{"formula": "otherwise H-covered Si(001)-2×1", "case": "band of the rock of GeH3 bonded to Ge (4 modes per cell) at the reacting site after the step Ge2H6(g) → GeH3* + GeH3* (at the two atoms of one dimer (bare Ge and bare Ge)), 2.4 nm² cell", "xc": "rev-vdW-DF2", "remark": "not checked against measurements; the product may have lower forms", "infrared intensity (per cell, field normal to the surface) [km/mol]": 1.3}
{"formula": "N diffusion within the Σ5 symmetric tilt grain boundary with (210) boundary plane and [001] tilt axis in fcc Au", "xc": "r²SCAN", "remark": "this method missed its lab check", "activation energy including any defect formation (along [001]) [eV]": 0.52}
{"formula": "one adsorbed Na atom on the bare (100) surface of TiN", "xc": "rev-vdW-DF2", "remark": "the same calculation in r2SCAN+rVV10 missed its lab check on metal adatoms; the program warned about an electronic state", "adsorption energy from the free atom (negative if bound) [eV]": -0.770}
{"formula": "O interstitial near the Al₂O₃/Al₀.₂₅Ga₀.₇₅N(0001) interface", "case": "0.9 Å into the amorphous Al2O3 from interface 1, the Ga face, (0001), of Al0.25Ga0.75N against Al2O3, bonded to 3 Al at charge +1, bonded to 3 Al at charge -2", "xc": "HISS", "remark": "one site in one model; the defect moves or rebonds away from this site; its depth differs with its charge; the same calculation in HSE06 missed its lab check", "transition level above valence band of Al0.25Ga0.75N (+1/0) [eV]": 0.72}
{"formula": "amorphous In-Ga-Zn-O (In:Ga:Zn = 5:1:3)", "case": "In atom (bonded to 5 O; 2.30 Å from the defect) at an O vacancy (charge +2; the missing O was bonded to 2 In and 2 Zn; nearest metals In at 2.3 Å, In at 2.5 Å, Zn at 2.5 Å, Zn at 2.7 Å and Zn at 2.8 Å)", "xc": "r²SCAN", "remark": "such values missed their lab check, which had only other elements; a learned potential made the glass; includes a lasting rearrangement of the glass; the sign means little, as η is near 1", "quadrupole coupling C_Q of ¹¹⁵In [MHz]": 189, "field-gradient asymmetry η": 0.92}
{"formula": "boron and lanthanum co-doped AlN, rocksalt phase, at 8.33% and 8.33% of the cation sites, respectively", "case": "fully relaxed, single Al₄₀B₄La₄N₄₈ SQS", "xc": "r2SCAN+rVV10", "effective coordination number of Al": 5.0, "mean bond length of Al [Å]": 2.004, "effective coordination number of La": 5.3, "mean bond length of La [Å]": 2.378, "effective coordination number of B": 3.2, "mean bond length of B [Å]": 1.523}
{"formula": "bixbyite In₂O₃", "case": "Rh at the In position (Rh_In), charge +1, spin 1/2, on the In site with 6 O at a mean 2.18 Å, about Ci symmetry, nucleus: O with 1 Rh at 1.99 Å and 3 In at 2.22 to 2.29 Å, 1.99 Å from the atom with the most spin, mean of 2 alike", "xc": "HSE06", "isotropic ¹⁷O hyperfine coupling a [MHz]": -5.18, "axial ¹⁷O hyperfine coupling b (A∥ = a + 2b) [MHz]": -11.4, "quadrupole coupling eQVzz/h of ¹⁷O [MHz]": -4.33, "field-gradient asymmetry η": 0.33, "net spin on the atom (in its Voronoi cell) [electrons]": 0.061, "net s spin on the atom (in its PAW sphere) [electrons]": 0.001}
{"formula": "Al(C2H5)3 adsorbed on Al-terminated θ-CuAl2(001) precovered with 1.1 iPr-amd per nm²", "case": "1.83 nm² cell, iPr-amd: N,N'-diisopropylacetamidinate", "xc": "optB88-vdW//rev-vdW-DF2", "remark": "the same calculation in rev-vdW-DF2 missed its lab check on clean surfaces; the surface itself rearranges; the layer rearranges into a higher form than its reference, and a lower one may exist; the clean surface's cell may differ in width", "change in adsorption energy from the clean surface (positive if weaker) [eV]": -0.06}